Calculated properties

Within HSE06, Rb3AlF6 (I4/mmm) is found to have a me* of 0.53 m0. Cd4OS3 (Pmn21) (uniaxially strained by -3% along [100]) was studied in r²SCAN, where its me* equals 0.14 m0.